polar orthorhombic (Pca21) HfO2 with Sr on 3.12% of the cation sites and compensating vacancies on 1.56% of the O sites ((111) layer biaxially strained by +1%, one Hf31SrO63 quasirandom cell, no configurational averaging) was studied in r²SCAN+rVV10, where its Bader charge of Sr (average) equals 1.59 e, its Bader charge of Hf (average) equals 2.73 e and its Bader charge of O (average) equals -1.37 e.